Compound  Case  Functional  Remark  Electron affinity (EA) [eV]
Sb2S3  sheet  DFT (LDA)  -  4.49
InGa5Te6  nanosheet, in-plane εxx = εyy = -2.4%  PBE0@PBE  -  2.86
TiPtS3Se  nanosheet  DFT (LDA)  doubtful  5.37
MoW3S2Se6  sheet, +3% biaxial strain in its plane  DFT-PBE  doubtful  4.01
In2TeSe  sheet  DFT (LDA)  doubtful  4.36
WSe2  nanosheet  DFT-r2SCAN  -  3.69
WS2  nanosheet  DFT (LDA)  -  3.96
WO2  nanosheet  r2SCAN+SOC  -  5.06